AlCl3 on an amorphous HfO2 film surface with [OH] = 6.7 nm⁻², non-dissociative adsorption, θ = 0.84 nm⁻²; ωB97M-V//r²SCAN+rVV10 (remark: not checked against measurements; one small patch, and a learned potential made the glass; counts from the monomer, though the vapour can be largely dimers; a bond of the surface opens); energy of adsorption, negative when adsorption is favorable: -2.90 eV